When Ag1 As1 Cu1 O4 [I-4] is calculated with HSE06 (remark: doubtful: it relaxed to a cell whose proportions differ from the given one's by over 8%), the theoretical Eg is 2.75 eV.

When Ca1 Pt3 Sr1 Zn1 [R3m] (pressurized to 15 GPa) is calculated with rMS-RPBEl, the theoretical Eg is 0.00 eV.